Computed values

1. InGaZnO4 in a low-density amorphous state at 5.24 g/cm³, Zn atom (bonded to 4 O; 3.55 Å from the defect) at interstitial H (charge -1; as H on metal; nearest metals Ga at 1.6 Å, Zn at 1.8 Å, Ga at 3.0 Å, Zn at 3.2 Å and Ga at 3.3 Å): HSE06 on r2SCAN geometries (remark: such values missed their lab check; a learned potential made the glass; usually not the lowest form at this charge) zinc-67 quadrupolar coupling C_Q -27.1 MHz